## Ta2NbN3 (space group Ima2), (010) surface, 8.9 Å film
MACE-MPA-0 (machine-learned potential) results
surface energy: 2.22 J/m^2

## Li3Ga2 (space group R-3m, #166)
MS2 results
density of states N(E) averaged over approximately EF ± 0.2 eV: 0.181 states/eV per atom

## W4SeTe7 (space group Pm, #6), neutral interstitial hydrogen atom (H_i), 24-atom cell, from the pure elements
optB88-vdW results
remark: doubtful: it includes the strain energy of another functional's geometry
defect formation enthalpy ΔHf: 0.59 eV

## Si5C3 (space group Pm, #6), neutral silicon monovacancy (V_Si) (site 2 of 5), 32-atom cell
PBEsol+D3 results
density of states N(E) averaged over approximately EF ± 0.4 eV: 0.188 states/eV per atom

## WSSe (space group R3m, #160), 2D slab, 1 layer
DFT-LDA results
remark: doubtful
CBM depth below vacuum: 3.45 eV

## Mo2SSe3 (space group P3m1), neutral Mo vacancy (next to 6 Se), 24-atom cell, from the pure elements
PET-OMat-S+D3(BJ) (machine-learned potential) results
defect formation enthalpy ΔHf: 4.86 eV

## ZnSiN2 (zinc silicon nitride) (space group R3m, #160)
GGA-PBEsol results
remark: doubtful
static εr: 10.9

## orthorhombic ruthenium diboride
r2SCAN meta-GGA results
density of states N(E) averaged over approximately EF ± 0.4 eV: 0.218 states/eV per atom

## ZrTa2C3 (space group P-3m1), neutral Ta vacancy, 24-atom cell
DFT-LDA results
density of states N(E) averaged over approximately EF ± 0.4 eV: 0.270 states/eV per atom

## BN (boron nitride) (space group Fmm2, #42), neutral interstitial lithium atom (Li_i), 24-atom cell, N-rich
rev-vdW-DF2 results
defect formation enthalpy ΔHf: 1.68 eV

## SnZnSe2 (space group R3m, #160)
DFT-LDA results
remark: doubtful
electron band mass: 0.32 mₑ

## WMo3SeTe7 (space group P3m1, #156), arsenic substitutional on tellurium (As_Te) (site 5 of 7), 1 in 28
rVV10 results
remark: doubtful: the moment doesn't fit the electron count, so bands are partly filled on this k-mesh
total spin magnetic moment of the cell: 0.624 Bohr magnetons
max. atomic spin moment ms: 0.080 Bohr magnetons

## Al, (111) film, about 12 Å thick, with Sb for the outermost Al
r2SCAN meta-GGA results
remark: doubtful
density of states N(E) averaged over approximately EF ± 0.2 eV: 0.380 states/eV per atom

## WMoS2Se2 (space group Pm), sheet, 2 layers
PBE+rVV10L results
ionization potential: 5.22 eV

## SnGe3 (space group C2/m, #12)
GGA-PBEsol results
remark: doubtful
density of states N(E) averaged over approximately EF ± 0.2 eV: 0.058 states/eV per atom

## FeGe2 (iron digermanide) (space group I4/mcm, #140)
GGA-PBE results
remark: not the ground state
magnetic moment per atom: 0.39 μB per atom